First-principles data

* ZrNi3Ge2Si2 [Pm], neutral Si vacancy (10-fold site), 32-atom cell: MGGAC (remark: doubtful: a label or description may not fit the structure that was computed) mean density of states in a window of roughly ±0.4 eV centred on E<sub>F</sub> 0.456 states/eV per atom